Computed values

Compound  Case  Functional  Remark  Distance from the added H to the nearest Zr after relaxation [Å]  Distance from the added H to the nearest O after relaxation [Å]  Distance from the added H to the nearest Hf after relaxation [Å]
orthorhombic (Pca2_1) Hf0.5Zr0.5O2(001) ferroelectric capacitor with W(110) electrodes at zero bias  8 cation planes thick, ordered alloy, bcc W strained to fit the film, abrupt single-domain model, polarization counted from cubic fluorite, polarized from bottom to top, with one added H atom between cation planes 7 and 8 from the bottom, one per 79 Å², neutral cell  r²SCAN+rVV10  not checked against measurements  2.39  0.98  2.61